DFT results

- normal-density SiO₂ continuous random network generated by bond switching, reaction Si-O + HF → Si-F + H-O of one molecule with one Si-O bond, attack at the Si of one SiO4 unit, 1.61 Å bond taken as typical, leaving O shared by 2 Si with a bridging angle of 141°: transition-state theory on r²SCAN+rVV10 (remark: not checked against measurements; the glass is a bond-switching model; may be several orders of magnitude too high; the highest of 2 saddles; no tunnelling or back reaction) log₁₀ k (k in s⁻¹, from the reactant complex, 25 °C) -12.4, base-10 logarithm of the per-bond reaction rate in s⁻¹ under equilibrium with the gas phase (p = 1 bar, T = 25 °C) -14.1
- the gas-phase reaction NH2CH2CH2NH2 → CH2CHNH2 + NH3: transition-state theory on CCSD(T)//PBE0-D3(BJ) with Lindemann falloff (remark: the same calculation in ωB97M-V missed its lab check on main-group rates) log10 of the rate constant in s⁻¹ at 300 °C in 100 Pa of N₂ -14.3
- oxygen outdiffusion at the iridium (111) surface, O overlayer of areal density 10.3 nm⁻² (6 atoms per cell), most weakly held atom rising from its optimal site 2.15 to 4.3 Å beneath the surface to its optimal site no more than 2.15 Å beneath it, remainder left adsorbed: RPBE + harmonic transition-state theory on rescaled rev-vdW-DF2 geometries and vibrations (remark: not checked against measurements) base-10 logarithm of the rate constant in s⁻¹ at 200 °C -7.1, base-10 logarithm of the rate constant in s⁻¹ at 300 °C -3.6, base-10 logarithm of the rate constant in s⁻¹ at 400 °C -1.1
- O out-diffusion at the Al-terminated θ-CuAl₂(001) surface, 1.4 O atoms/nm², from the lowest-energy site at a depth of 2.15–5 Å to the lowest-energy site within 2.15 Å below the surface: BEEF-vdW + harmonic transition-state theory on rescaled rev-vdW-DF2 geometries and vibrations (remark: not checked against measurements) base-10 logarithm of the rate constant in s⁻¹ at 200 °C 1.0, base-10 logarithm of the rate constant in s⁻¹ at 300 °C 3.1, base-10 logarithm of the rate constant in s⁻¹ at 400 °C 4.6